Computed values

PtNiO2, thin (11-20)-oriented layer, ~7 Å thick, indexed on the ordered crystal's axes, outermost Ni replaced by Co by r2SCAN meta-GGA (remark: doubtful) -> work function 4.64 eV